{"compound": "amorphous InGaZnO4", "system": "Zn atom (neighbours O at 1.94, 1.97 and 1.98 Å; H at 1.62 Å; nearest metal Ga at 2.91 Å; 1.62 Å from the defect) at interstitial H (charge -1; as H on metal; nearest metals Zn at 1.6 Å, Ga at 1.7 Å, Zn at 3.0 Å, Zn at 3.2 Å and Ga at 3.3 Å)", "method": "r2SCAN ΔSCF", "remark": "not checked against measurements; a learned potential made the glass; usually not the lowest form at this charge; without the cell's charged background, about 0.2 eV higher per unit of positive charge", "Zn 2p XPS binding energy shift vs. the mean over Zn atoms in the defect-free film [eV]": -0.01}